Calculated properties

According to harmonic transition-state theory on optB88-vdW//rev-vdW-DF2, the reaction Co(CO)* → Co* + CO* on Si-terminated CoSi2(111) precovered with 2.7 Co per nm² (1.12 nm² cell) (remark: the same calculation in rev-vdW-DF2 missed its lab check on clean surfaces' barriers; the program warned about an electronic state; only an estimate, as no saddle converged) has a log10 of the backward rate constant in site⁻¹ s⁻¹ at 300 °C and unit coverages of 1.8.

According to harmonic transition-state theory on optB88-vdW//rev-vdW-DF2, the reaction H2* + Cl* → HCl* + H* on Ir(111) precovered with 5.8 I per nm² (cell cross-section 1.03 nm^2) (remark: the same calculation in rev-vdW-DF2 missed its lab check on clean surfaces' barriers) has a log10 of the backward rate constant in site⁻¹ s⁻¹ at 300 °C and unit coverages of 6.0.

At the harmonic transition-state theory on RPBE//rev-vdW-DF2 level, the NH$_{3}$ + O → NH$_{2}$ + OH reaction with all species adsorbed on Rh(111) shows a log10 of the backward rate constant in site⁻¹ s⁻¹ at 300 °C and unit coverages of 9.2.

According to harmonic transition-state theory on RPBE//rev-vdW-DF2, the surface reaction Al(CH$_{3}$)I_ads → Al(CH$_{3}$)_ads + I_ads on single-crystal Mo(110) (remark: an earlier saddle may be higher) has a log10 of the backward rate constant in site⁻¹ s⁻¹ at 300 °C and unit coverages of 9.6.

According to harmonic transition-state theory on RPBE//rev-vdW-DF2, the elementary step CH$_{3}$C* + * → CH$_{2}$C* + H* on tetragonal WSi$_{2}$(112) with Si termination (remark: the surface itself rearranges) has a log10 of the backward rate constant in site⁻¹ s⁻¹ at 300 °C and unit coverages of 4.5.

At the harmonic transition-state theory on RPBE//rev-vdW-DF2 level, the surface reaction SiH$_{2}$F_ads → SiHF_ads + H_ads on single-crystal Ru(0001) (remark: a bond is so stretched that an adsorbate may be little more than its pieces) shows a log10 of the backward rate constant in site⁻¹ s⁻¹ at 300 °C and unit coverages of 11.6.

According to harmonic transition-state theory on rev-vdW-DF2, the splitting of adsorbed SiIN(C(CH$_{3}$)(NCH$_{3}$))(CH$_{3}$) into surface-bound SiI and N,N'-dimethylacetamidinate fragments on the CoSi(100) face terminated by both cobalt and silicon (Me-amd: N,N'-dimethylacetamidinate) (remark: this method missed its lab check on barriers; close to its periodic image, so may depend on the cell's size) has a log10 of the backward rate constant in site⁻¹ s⁻¹ at 300 °C and unit coverages of 7.0.

According to harmonic transition-state theory on RPBE//rev-vdW-DF2, CH$_{2}$C(ads) → CHC(ads) + H(ads) on Al-terminated θ-phase CuAl$_{2}$(001) (remark: the surface itself rearranges) has a log10 of the backward rate constant in site⁻¹ s⁻¹ at 300 °C and unit coverages of 7.9.

At the harmonic transition-state theory on rev-vdW-DF2 level, the reaction SiF* + H* → HF* + Si* on Si-terminated C54-TiSi2(111) (remark: this method missed its lab check on barriers; the surface itself rearranges; a lower path, on which other bonds change too, may exist) shows a log10 of the backward rate constant in site⁻¹ s⁻¹ at 300 °C and unit coverages of 8.6.

According to harmonic transition-state theory on r2SCAN+rVV10//rev-vdW-DF2, the reaction TaH2(Cp)* → TaH(Cp)* + H* on Si-terminated TaSi2(10-12) (remark: the same calculation in rev-vdW-DF2 missed its lab check on barriers) has a log10 of the backward rate constant in site⁻¹ s⁻¹ at 300 °C and unit coverages of 9.6.

According to harmonic transition-state theory on RPBE//rev-vdW-DF2, the elementary step Co(CH$_{3}$N(CH$_{3}$)CH$_{2}$CHN(CH$_{3}$)CH$_{3}$)* ⟶ Co* + CH$_{3}$N(CH$_{3}$)CH$_{2}$CHN(CH$_{3}$)CH$_{3}$* on Al/Co-terminated CoAl(110) (remark: may include the slab's own magnetism; the program warned about an electronic state) has a log10 of the backward rate constant in site⁻¹ s⁻¹ at 300 °C and unit coverages of 2.5.

According to harmonic transition-state theory on rev-vdW-DF2, the Ta(CH$_{3}$)$_{3}$Cl$_{2}$* + Al* -> Ta(CH$_{3}$)$_{3}$Cl* + AlCl* step on the Al-terminated Al$_{3}$Ta(110) slab (remark: this method missed its lab check on barriers; the path may rise further; only an estimate, as no saddle converged) has a log10 of the backward rate constant in site⁻¹ s⁻¹ at 300 °C and unit coverages of -0.8.